DFT results

Mo2Hf2C3 in C2/m, No. 12 | PBEsol+DMFT at 600 K with a fixed double counting, paramagnetic | DMFT-calculated electronic gap of the paramagnet: 0.0 eV | DMFT mass enhancement 1/Z: 1.09 | DMFT Sommerfeld coefficient per mole of formula units: 7.5 mJ/(mol K²) | DMFT instantaneous local magnetic moment: 1.741 μB | long-time local moment from DMFT: 0.11 μB
TiNiGe in Pnma | r2SCAN+DMFT at 600 K with a fixed double counting, paramagnetic | DMFT-calculated electronic gap of the paramagnet: 0.0 eV | maximum root-mean-square z component of the instantaneous local moment in DMFT: 1.59 μB | largest long-lived local moment along one axis in paramagnetic DMFT: 0.00 μB
AlCo5 in P-62m, No. 189 | r2SCAN+DMFT at 600 K with a fixed double counting, paramagnetic | DMFT-calculated electronic gap of the paramagnet: 0.0 eV | largest long-lived local moment along one axis in paramagnetic DMFT: 0.52 μB
V3Mn4Al in Pmmm | PBEsol+DMFT at 600 K with a fixed double counting, paramagnetic | DMFT-calculated electronic gap of the paramagnet: 0.0 eV | DMFT mass enhancement 1/Z: 1.83 | DMFT Sommerfeld coefficient per mole of formula units: 38.8 mJ/(mol K²) | DMFT instantaneous local magnetic moment: 2.219 μB | long-time local moment from DMFT: 1.02 μB